Task: estimate the GGA-PBEsol result for Zn2KRbAs2 (P-3m1) (remark: without LO-TO splitting).
Answer: highest phonon wavenumber at q = 0 (without LO–TO splitting) 242 cm-1

Task: estimate the PET-OMat-S (machine-learned potential) result for Al2GaScN4 (Cmmm).
Answer: bulk modulus 228 GPa

Q: What does r2SCAN+rVV10 give for NiCoIn2Sb2 (R3m) ((10-10) in-plane biaxial strain of +0.5%)?
A: The volume is 19 Å3/atom.

Q: What does PET-MAD-S 1.6 (machine-learned potential) give for ZnMg3O4 (Cmmm) (at p = 6 GPa)?
A: The orientation-averaged phonon thermal conductivity at 300 K is 23.72 W/(m K) and the directionally averaged lattice thermal conductivity at 300 K without isotope scattering is 25.11 W/(m K).